DFT results

AgCuGeHgTe4 [No. 82] (uniaxial strain ε = -0.8% along [110]) was studied in optPBE-vdW, where its strain energy equals 0.234 meV atom⁻¹ and its applied uniaxial stress (σ > 0 for tension) equals -0.290 GPa.
Within MACE-MPA-0 (machine-learned potential), F6MnPbZn [No. 149] is found to have a K0 of 66 GPa.
SiTi5 [No. 155] (under 7.5 GPa pressure) was studied in GGA-PBEsol, where its DOS within ~0.2 eV of EF equals 0.919 states/eV per atom.
AuCu2In4 [No. 12] was studied in r²SCAN, where its lowest optical phonon frequency at Γ (imaginary shown as negative) equals 62.31 cm^-1.
Cr2Si2Y [No. 139] ((001) in-plane biaxial strain of -1%) was studied in GGA-PBEsol, where its a-axis lattice constant equals 3.821 Å, its lattice constant c equals 10.62 Å, its density ρ equals 5.334 g/cm^3, its mean NN distance equals 2.507 Å, its shortest center-to-vertex distance in the Cr coordination polyhedron equals 2.393 Å and its longest Cr bond length in the first coordination shell equals 2.393 Å.
Fr2NiH4 [I4/mmm] (at 3 GPa) was studied in HSE, where its theoretical minimum vertical band gap equals 2.845 eV and its median of the energy distribution of optical transitions equals 9.483 eV.
O9Sb2Sr3Zn [No. 164] was studied in r²SCAN, where its electron effective mass equals 0.23 mₑ.
Cu3NO3Se [No. 161] was studied in MACE-MPA-0 (machine-learned potential) (remark: without LO-TO splitting), where its highest phonon wavenumber at q = 0 (without LO–TO splitting) equals 570 cm^-1.
Within GGA-PBEsol, hcp Hf [P63/mmc] is found to have a DOS within ~0.2 eV of EF of 0.821 states/eV per atom.
Within rev-vdW-DF2, PdPt5S12 [No. 12] is found to have a mean atomic volume of 19 Å³ per atom.
K4CdCl6 (potassium hexachlorocadmate) [No. 167] ((0001) in-plane biaxial strain of +3%) was studied in revM06, where its theoretical energy band gap equals 6.8 eV.
Within PBEsol+DMFT, Co2FeSi [No. 123] is found to have a largest long-lived d-shell local moment in the paramagnetic state of 2.353 μ_B and a max. d-shell μ_inst of 2.606 μ_B.
Within MS-B86bl, Ag2CuIn9 [No. 12] is found to have a DOS within ~0.4 eV of EF of 0.364 states/eV per atom.
CdMgSe3Zn [No. 186] (under 6 GPa pressure) was studied in vdW-DF-cx, where its electron effective mass equals 0.12 mₑ.
AgCMnSc2 [No. 123] (shear strain of +0.75% between the [001] and [110] directions) was studied in revTPSS, where its total magnetic moment per atom equals 0.0 μB/atom.
Cu3Co4Ni5 [Pmm2] (at 20 GPa) was studied in r²SCAN, where its DOS within ~0.4 eV of EF equals 0.899 states/eV per atom, its spin polarization near the Fermi level equals -67.81 % and its largest local magnetic moment (spin contribution) equals 1.924 μ_B.